Calculations on CaB4 (P4/mbm) with DFT-r2SCAN yield a formation energy from the elements of -0.47 eV per atom.

Calculations on Ba3Ag4Sn4 (Immm) with DFT-r2SCAN yield a formation energy from the elements of -0.44 eV per atom.